Calculated properties

La6Ti3O5Se9 (C2/m), (201) surface, ending in half a plane of Se over Ti and, on the other side, ending in half a plane of Se over La | DFT (r2SCAN) | mean surface energy: 0.69 J/m² | mean tensile surface stress averaged over directions: 0.4 N/m